Simulation summary

zinc tungstate (ZnWO₄) in C2/c by GGA-PBE (remark: doubtful: it includes the strain energy of another functional's geometry) -> formation energy -1.93 eV per atom; vs lab value: ZnWO4 (P2/c): formation enthalpy = -293 kcal/mol (298 K)
InGa₃Sb₄ in P-43m by GGA-PBE -> formation energy -0.15 eV per atom
Y₂LuScTa₄O₁₆ in C2 by SCAN (remark: doubtful: it includes the strain energy of another functional's geometry) -> formation energy -3.55 eV per atom
Lu₂TaNbO₈ in I-4m2 by GGA-PBE -> formation energy -3.11 eV per atom